In<sub>3</sub>Al<sub>2</sub>Ga<sub>2</sub>SbAs<sub>6</sub> (space group Cm) was studied in PBEsol, where its mean atomic volume equals 26 Å3/atom.

Zn<sub>6</sub>S<sub>5</sub>Se (space group P31m) was studied in r²SCAN, where its mean atomic volume equals 20 Å3/atom.

Ga2Al2PSb2As (space group C2) was studied in r²SCAN, where its mean atomic volume equals 25 Å3/atom.

BaMgS<sub>2</sub>O<sub>8</sub> (space group R-3) (+2.4% biaxial strain parallel to (10-10)) was studied in PBEsol, where its mean atomic volume equals 13 Å3/atom.